DFT results

rev-vdW-DF2 run on the reaction HBr* → Br* + H* on Si-terminated C54-TiSi2(111) precovered with 18.4 Si per nm², 1.36 nm² cell (remark: the surface itself rearranges; the layer rearranges into a lower form than its reference; the layer is metastable; a lower path, on which other bonds change too, may exist) finished: TS Br···H distance (bond cleavage) = 1.63 Å, rigid-slab imaginary frequency at the first-order saddle point, given as a positive number = 38 1/cm, net Bader charge on the adsorbate in the activated complex = -0.25 e, zero-point energy contribution to the forward activation barrier = -0.04 eV